[DFT-r2SCAN] AgHg2InSe2S2 in Fmm2: formation energy referenced to the I-42m phases of AgHg2InS4 and AgHg2InSe4 = 3.975 meV/atom
[DFT-r2SCAN] Ag1 Hg2 In1 S3 Se1 in Cm, #8: formation energy referenced to the I-42m phases of AgHg2InS4 and AgHg2InSe4 = 1.897 meV/atom